DFT results

At the r2SCAN+rVV10 level, C6H12Cl6N8O2P6 (space group P-1) shows an E_above_hull of 159 meV/atom, a cohesive energy E<sub>c</sub> of 4.19 eV per atom and a volumetric mass density of 2.04 g cm⁻³.
According to HSE, In<sub>2</sub>SnTe<sub>2</sub> (space group C2/m, no. 12) has a bandgap calculated with spin–orbit coupling (SOC) of 0.00 eV.